DFT results

Crystal	Space group	Case	Functional	Remark	Result
monoclinic hafnia	-	Fe interstitial (Fe<sub>i</sub>), charge +3, spin 3/2, about Ci symmetry, nucleus: O with 3 Hf at 2.07 to 2.08 Å, 3.63 Å from the atom with the most spin, mean of 2 alike	HSE06	the sign means little, as η is near 1	nuclear quadrupole coupling constant of ¹⁷O 0.87 MHz; nuclear quadrupole coupling asymmetry η 0.99
amorphous SiO2 on amorphous InGaZnO4	-	In atom (bonded to 4 O at 2.09 to 2.15 Å and 1 F at 2.10 Å; bonded to the added F; 0.8 Å into the amorphous InGaZnO4 from the interface) at an O vacancy with added 2 F (charge 0; 1.3 Å into the amorphous InGaZnO4 from the interface) in a stack	r2SCAN ΔSCF on HSE06 geometries	atoms' shifts narrowly missed their lab check; one small model of the interface	ΔBE(In 3d) vs. the interior mean of defect-free amorphous InGaZnO<sub>4</sub> 1.29 eV
B-tantala	C2/c	Ar interstitial (Ar<sub>i</sub>)	HSE06	a lower state may be missing; the carriers may be the host's own; a less sure level; the host's gap is unsure; the guest may have taken a host atom's site; this method missed its lab check	(0/+3) level relative to the valence band maximum 1.69 eV; (0/+3) level's depth below the conduction band minimum 3.07 eV
wurtzite Al0.67Sc0.33N with Be on 4.17% of the cation sites and O on 4.17% of the anion sites	-	stress-free, one quasi-random Al30Sc16Be2N46O2 cell, single domain	PBEsol	not checked against measurements	piezoelectric constant e<sub>33</sub> 2.81 C/m²; piezoelectric constant e<sub>31</sub> -0.67 C/m²; piezoelectric constant e<sub>15</sub> -0.22 C/m²; effective e<sub>31</sub> of a clamped film -2.63 C/m²
gaseous SiH3(NsBu2)	-	name: (di-sec-butylamino)silane (DSBAS)	ωB97X-D3(BJ)	-	Si Hirshfeld charge 0.32 e; Hirshfeld atomic charge of each terminal H bound to the Si centre -0.08 e; Hirshfeld charge on the di-sec-butylamido ligand -0.05 e
clean TiN(100)	-	reaction Ru(EtCp)2 → C14H17Ru* + H* (by C-H scission, on the surface's metal atoms; Ru(EtCp)2 = bis(ethylcyclopentadienyl)ruthenium) at a full inhibitor layer of acetylacetone (enol) (bound by Hacac → C5H7O2* + ½ H2; 3.4 per nm²), less one molecule per cell,, 1.78 nm² supercell	optB88-vdW//r2SCAN+rVV10	not checked against measurements; its electronic state is in doubt	energy of the transition state with respect to the separated reactants 1.23 eV; surface reaction barrier starting from the adsorbed state 2.01 eV; change in transition-state energy due to the inhibitor (inhibited − uninhibited, most favorable site on each) 1.02 eV
Mo_Ir defect 0.8 Å beneath the Si-terminated (011) surface of IrSi	-	cell edges b₀ < a₀ < c₀	RPBE on rescaled rev-vdW-DF2 geometries	the same calculation in rev-vdW-DF2 missed its lab check on pure metals	E<sub>f</sub>(Mo_Ir) with respect to solid Mo and Ir 1.56 eV; solute segregation energy (zero at the corresponding site 3.5 Å deep, negative where this site is more stable) 0.23 eV
gas-phase dissociation MeCN → CMe + N	-	parent molecule: acetonitrile	r2SCAN-D4//ωB97X-D3(BJ)	not checked against measurements	0 K bond dissociation energy 9.02 eV
breakdown of CHCHCHC already adsorbed on ruthenium (10-11) into CHCHC* and CH*	-	-	RPBE//rev-vdW-DF2	-	activation barrier relative to the adsorbed reactant 0.77 eV
one Fe atom on free-standing monolayer h-BN with a single B vacancy whose 3 rim atoms are replaced by O	-	-	rev-vdW-DF2 on r2SCAN+rVV10 geometries	the same calculation in r2SCAN+rVV10 missed its lab check	binding energy at the most stable site, relative to the free atom (positive = bound) 0.54 eV; ΔE<sub>TS</sub> for atom permeation, referenced to the gas-phase atom 1.08 eV; energy at the most stable site relative to an adatom on the pristine sheet -0.25 eV; energy of the penetration transition state referenced to the adatom on the pristine sheet 1.37 eV
gas-phase dissociative ionization e⁻ + Rh(thd)(CO)2 → Rh(thd)(CO)⁺ + CO + 2 e⁻	-	thd: 2,2,6,6-tetramethyl-3,5-heptanedionato	ωB97M-V//ωB97X-D3(BJ)	not checked against measurements	thermodynamic energy threshold E<sub>thr</sub> at 0 K 9.35 eV
zinc-blende AlAs	F-43m	interstitial Zn, charge +2, no free-carrier scattering, 1e20 defects/cm³	HSE06 (partly with r2SCAN force constants) + T-matrix and Boltzmann transport	the same calculation in r2SCAN missed its lab check on dopants that give free carriers; the defect's scattering is probably a little low	k<sub>L</sub> (T = 200 K) 53.0 W/(m K); k<sub>L</sub> (T = 400 K) 30.9 W/(m K); k<sub>L</sub> (T = 600 K) 22.5 W/(m K)
amorphous WO3 with 4.1 OH per nm² (a model of tungsten's native oxide)	-	reaction Hf(NO3)4 → Hf(NO3)3* + NO3*, 1.46 nm² cell	HSE06-D3(BJ)//r2SCAN+rVV10	not checked against measurements; one patch of a glass that a learned potential made	ΔE, separated reactants → adsorbed products, annealed surface -1.01 eV
single W adatom on W(110) with 25% of the surface-layer atoms replaced by Ga	-	-	RPBE	the same calculation in r2SCAN+rVV10 missed its lab check on metal adatoms; the added element's arrangement is assumed	energy of adsorption from the free atom (negative for stable adsorption) -5.944 eV
oxygen interstitial defect in a-In-Zn-O, In/Zn = 5/1	-	at a site where it rests at charge 0 as a peroxide ion, with O bonded to In at 2.24 Å, In at 2.26 Å, In at 2.48 Å, and O bonded to Zn at 1.99 Å, In at 2.16 Å, In at 2.47 Å	HSE06	a learned potential made the glass; not checked against measurements, and a related check on crystals missed; the RPA puts such levels lower in energy; one site in one model	(-2/0) level's depth below the conduction band minimum 0.56 eV
O-deficient site (V_O) with 2 H added, close to the a-Al<sub>2</sub>O<sub>3</sub>/a-InGa<sub>3</sub>Zn<sub>2</sub>O<sub>8</sub> interface	-	a-Al<sub>2</sub>O<sub>3</sub> side of interface 1, d = 1.2 Å	TASK	one site in one model; shallow levels aren't counted; the passivant doesn't stay bonded at the defect; includes a wider rearrangement of the stack; its depth differs with its charge	q(E<sub>F</sub> = E<sub>VBM</sub>), a-InGa<sub>3</sub>Zn<sub>2</sub>O<sub>8</sub> 4 e; equilibrium charge state at E<sub>F</sub> = E<sub>C</sub> in a-InGa<sub>3</sub>Zn<sub>2</sub>O<sub>8</sub> 2 e
surface reaction H<sub>2</sub>(ad) → 2 H(ad) on Mo(110) with coadsorbed N(CH<sub>3</sub>)<sub>2</sub> (4.5 nm⁻²)	-	surface cell area 1.12 nm²	harmonic transition-state theory on r2SCAN+rVV10//rev-vdW-DF2	the same calculation in rev-vdW-DF2 missed its lab check on clean surfaces' barriers; it may split as it lands; the layer rearranges into a higher form than its reference, and a lower one may exist; no saddle, as the path falls straight to the products	log10(k<sub>f</sub>/s⁻¹) at 200 °C 12.1; log10(k<sub>f</sub>/s⁻¹) at 300 °C 11.7; log10(k<sub>f</sub>/s⁻¹) at 400 °C 11.4
an O vacancy in amorphous InGaZnO4 of low density (5.53 g/cm³)	-	168-atom sample no. 2, Fermi level at the conduction band minimum, against ½O2	HISS	a learned potential made the glass; not checked against measurements	formation energy of the energetically most favourable site, charge +2 4.08 eV; formation energy of the energetically most favourable site, charge 0 3.46 eV
bixbyite indium(III) oxide	-	In site with C2 symmetry	r²SCAN	-	on-site IFC of In (softest axis) 12.9 eV/Å²; In self-force constant in the principal direction of intermediate stiffness 16.6 eV/Å²; largest eigenvalue of the on-site force-constant matrix of In 19.3 eV/Å²
pair of neutral Rb and Xe atoms in vacuum	-	head-on approach along the lowest potential curve found, at the stated c.m. energy	scalar-relativistic CCSD(T)	not checked against measurements	minimum interatomic separation R<sub>min</sub> in a collision at 1000 eV 0.703 angstrom; minimum interatomic separation R<sub>min</sub> in a collision at 3000 eV 0.4926 angstrom
diamond cubic Si	Fd-3m	As on Si's site next to a vacancy of Si, net spin 1 μB at charge 0 and 0 μB at charge -1	r²SCAN	the spin is unsure; a lower electronic state was found; such energies were too low in their lab check	vertical photoionization energy for electron emission from charge state -1 0.42 eV; E<sub>em</sub>^vert (h⁺ capture, initial q = -1) 0.35 eV
w-GaN	-	uniform switching path through layered-hexagonal, (0001) film, ε<sub>biax</sub> = -1%	LDA	the same calculation in r2SCAN+rVV10 missed its lab check; real films switch at far lower fields	intrinsic coercive field for forward switching, from the steepest slope of the energy path 52.0 MV/cm; E<sub>c</sub>,int from the path's maximum slope, backward direction 52.0 MV/cm
Si<sub>0.5</sub>Ge<sub>0.5</sub>(100)-(2×1), with one H on each dimer atom, after replacing 1.6 H per nm² by I	-	1.23 nm² surface cell	HSE06//r2SCAN+rVV10	one random arrangement of the alloy; r2SCAN+rVV10 missed its lab check on level shifts	change in vacuum level on surface modification, aligned to the potential in the slab interior 0.56 eV
AlN(10-10) with NH<sub>2</sub> and H coadsorbed on all surface Al and N sites, respectively (one per site)	-	reaction N-AlMe(OiPr)* + NH2 → N-Al(OiPr)(CH2)* + NH3 (hydrogen abstraction by a radical; following N-H* + AlMe2(OiPr) → N-AlMe(OiPr)* + CH4; the grafted Al is bonded to one N and one NH2 of the surface), 0.93 nm² supercell	r2SCAN+rVV10	-	saddle-point distance R(N···H) of the bond formed in the reaction 1.38 angstrom; TS bond length of the scissile C-H bond 1.25 angstrom; lower bound on the imaginary frequency of the transition state 1075 cm-1